Calculated properties

The recoil ejection of Cl from the surface of initially bare Ge(100), with buckled dimers (p(2×2)), then modified (added HCl: 3.1 per nm²) (kick along the outward normal to the Cl atom, which has 1 Cl-Ge bond to the surface and is outermost, 1.28 nm² cell at 0 K) was studied in r2SCAN, where its length of the Cl-Ge bond anchoring it to the surface prior to recoil equals 2.19 Å and its Bader charge on the kicked Cl atom before the kick equals -0.53 e.

the aqueous cleavage of the Si-Si bond of SiH(OH)-Si on an edge of a ten-atom silicon cage capped with H, as on a (100) face (a cluster model of silicon), by water (helped by NH3) (reactants plus 3 explicit H2O, etchant conc. 1 M, direct non-adduct route) was studied in B3LYP-D4/C-PCM (remark: this method missed its lab check), where its ΔG at 25 °C from the lower to the upper of the two points defining the ωB97M-V barrier equals 67.3 kJ/mol.

Within LAK on r2SCAN geometries, the metal with the most spin at an O vacancy holding one H (charge 0; with one electron trapped on metals) in amorphous Ga-Zn-O with Ga:Zn = 5:1 (remark: not checked against measurements; a learned potential made the glass; the isotropic part lacks core polarization; such forms are almost never the stable ones; some sites may ionize in a larger cell; some sites aren't minima in HSE06) is found to have a ⟨A_iso(⁶⁹Ga)⟩ over 32 sites where that is Ga of 2401 MHz, an isotropic ⁶⁹Ga hyperfine coupling, lowest of 32 sites where that is Ga of 958 MHz, a max. A_iso(⁶⁹Ga) of 32 sites where that is Ga of 5034 MHz, a spread (1σ) of the ⁶⁹Ga Fermi contact coupling constant over 32 sites where that is Ga of 1171 MHz, an isotropic ⁶⁹Ga hyperfine coupling (mean over the 22 sites where it's bonded to 3 O) of 2441 MHz and an isotropic ⁶⁹Ga hyperfine coupling (mean over the 6 sites where it's bonded to 3 O and 1 H) of 2184 MHz.

Within r2SCAN+rVV10, the etch step CH2F2(g) → CH2F (on 1 Al and 1 O) + F (on 1 Al) (CH2F2 breaking its C-F bond) on unpassivated surface of amorphous Al2O3 (1.11 nm² surface cell) (remark: one patch of a glass that a learned potential made; charges from the smooth valence density) is found to have a sum of the Bader charges of the atoms from the gas phase at the TS of -0.16 e and a total Bader charge of the gas-derived atoms in the adsorbed product state of -0.30 e.

The etch step (*O)3SiF + HF(g) → (*O)2SiF2 + *OH (HF breaking the Si-O back bond) on a-SiO2 surface, OH coverage 4.1 nm⁻² (site with one Si atom initially bonded to one F (1.59 Å) and three O (1.60, 1.63, 1.63 Å), 1.45 nm² surface cell) was studied in rev-vdW-DF2//r2SCAN+rVV10 (remark: not checked against measurements; one patch of a glass that a learned potential made; one site of one small amorphous model; the reference surface relaxed to a lower form; the surface is metastable, as it has a lower form), where its E_ads of the reactant prior to reaction (more negative = stronger binding) equals -0.59 eV.

The reaction N2H4 → NHNH2* + H* (dissociative adsorption) on Nb(110) clean surface (1.23 nm² surface cell) was studied in RPBE//r2SCAN+rVV10 (remark: not checked against measurements), where its adsorption energy before reaction, E(adsorbed) − E(separated) equals -0.82 eV, its reaction energy from separated reactants to product equals -1.83 eV and its energy of reaction from isolated reactants to product, at the best site identified equals -2.28 eV.

the reaction Ir(C2H4)2(acac)* → Ir(C2H4)2* + acac* on Ir(111) precovered with 5.0 C2H5 per nm² (1.61 nm² cell, acac: acetylacetonate) was studied in rev-vdW-DF2 (remark: this method missed its lab check on clean surfaces' barriers; the barrier may be too high, as the path starts above the reactants' lowest state; DFT didn't follow the whole path), where its activation energy from the adsorbed reactant equals 2.82 eV and its transition-state energy referenced to the vapour-phase reactant equals 2.04 eV.

The band of the bend of CH bonded to two C and Ru (mixed with the C-C stretch of CH bonded to two C and Ru; the 4th highest in wavenumber of 6 such; 2 modes per cell) at the reacting site after the step RuCp2 → C10H9Ru* + H* (RuCp2 dissociates at a C-H bond of a ring) on bare Ru(0001) surface (cell area 1.0 nm²) was studied in rev-vdW-DF2 (remark: not checked against measurements; the product may have lower forms), where its integrated IR absorption intensity per cell, polarised along the surface normal equals 2.6 km/mol.